Computed values

Formula, Space group, Functional, Result
Sc₈CoCu₂, C2/m, r²SCAN, volume per atom 20 Å³/atom
ScZrPtCu, F-43m, r²SCAN, shear modulus μ 35.1 GPa; elastic modulus (E) 96.9 GPa; Poisson's ratio σ 0.38; ρ_calc 9.25 g/cm^3; inverse volume compressibility 137 GPa; universal elastic anisotropy index 0.02